Computed values

formula  symmetry  method  remark  result  observed
Ga5As2PS3  Pmm2  r²SCAN shifted to the HSE06 gap  -  long-wavelength refractive index 2.73; electronic contribution to the dielectric constant 7.46; refractive index n (λ = 589 nm) 3.01; birefringence in the long-wavelength limit 0.014; birefringence at 589 nm 0.072; absorption threshold for vertical transitions at α = 1 μm⁻¹ 2.36 eV  -
Ba3SrRu2O9  P-3m1  r²SCAN shifted to the HSE06 gap  -  long-wavelength refractive index 2.35; electronic contribution to the dielectric constant 5.51; refractive index n (λ = 589 nm) 2.54; birefringence in the long-wavelength limit 0.008; birefringence at 589 nm 0.005; absorption threshold for vertical transitions at α = 1 μm⁻¹ 2.94 eV  -
C6H14ClNO  P2_1  r²SCAN+rVV10 shifted to the HSE06 gap  -  long-wavelength refractive index 1.58; electronic contribution to the dielectric constant 2.50; refractive index n (λ = 589 nm) 1.60; birefringence in the long-wavelength limit 0.030; birefringence at 589 nm 0.031; V-number 65  -
YOF (yttrium oxyfluoride)  Pnma  r²SCAN shifted to the HSE06 gap  -  long-wavelength refractive index 1.78; electronic contribution to the dielectric constant 3.16; refractive index n (λ = 589 nm) 1.80; birefringence in the long-wavelength limit 0.035; birefringence at 589 nm 0.037; V-number 58  YOF (orthorhombic): refractive index 1.76 (at 589 nm)
V2O3 (vanadium sesquioxide)  Iba2  r²SCAN+U shifted to the HSE06 gap  -  long-wavelength refractive index 2.25; electronic contribution to the dielectric constant 5.04; refractive index n (λ = 589 nm) 2.38; birefringence in the long-wavelength limit 0.028; birefringence at 589 nm 0.064; absorption threshold for vertical transitions at α = 1 μm⁻¹ 2.57 eV  -
half-Heusler DyPtSb  -  r²SCAN shifted to the HSE06 gap  4f levels left out  long-wavelength refractive index 4.00; electronic contribution to the dielectric constant 16.0; refractive index n (λ = 589 nm) 4.83; absorption threshold for vertical transitions at α = 1 μm⁻¹ 0.84 eV; computed onset energy in excess of the band gap Eg 0.06 eV; absorption threshold for vertical transitions at α = 10 μm⁻¹ 1.58 eV  -
KH2PO4 (potassium dihydrogen phosphate)  I-42d  r²SCAN shifted to the HSE06 gap  -  long-wavelength refractive index 1.52; electronic contribution to the dielectric constant 2.32; refractive index n (λ = 589 nm) 1.53; birefringence in the long-wavelength limit 0.047; birefringence at 589 nm 0.048; V-number 88  refractive index 1.51 (tetragonal, 298 K), electronic permittivity 2.28 (single crystal, at 500 nm, in the basal plane, square of index near 500 nm, not long-wavelength limit), size of the birefringence 0.04
Li2CoO3  C2/m  r²SCAN+U shifted to the HSE06 gap  -  long-wavelength refractive index 2.43; electronic contribution to the dielectric constant 5.93; refractive index n (λ = 589 nm) 2.63; birefringence in the long-wavelength limit 0.295; birefringence at 589 nm 0.374; V-number 8.3  -
CuCrV4O12  C2  r²SCAN+U shifted to the HSE06 gap  -  long-wavelength refractive index 2.52; electronic contribution to the dielectric constant 6.36; refractive index n (λ = 589 nm) 2.41; birefringence in the long-wavelength limit 0.361; birefringence at 589 nm 0.759; absorption threshold for vertical transitions at α = 1 μm⁻¹ 1.50 eV  -
CsBaVO4  Pnma  r²SCAN shifted to the HSE06 gap  -  long-wavelength refractive index 1.88; electronic contribution to the dielectric constant 3.52; refractive index n (λ = 589 nm) 1.91; birefringence in the long-wavelength limit 0.005; birefringence at 589 nm 0.004; V-number 36  -
FrAg2Br3  Cmcm  r²SCAN+rVV10 shifted to the HSE06 gap  -  long-wavelength refractive index 1.91; electronic contribution to the dielectric constant 3.63; refractive index n (λ = 589 nm) 1.96; birefringence in the long-wavelength limit 0.011; birefringence at 589 nm 0.016; V-number 20  -
MgZnPbAs2  P3m1  r²SCAN shifted to the HSE06 gap  -  long-wavelength refractive index 4.26; electronic contribution to the dielectric constant 18.1; refractive index n (λ = 589 nm) 5.38; birefringence in the long-wavelength limit 0.079; birefringence at 589 nm 0.039; absorption threshold for vertical transitions at α = 1 μm⁻¹ 1.06 eV  -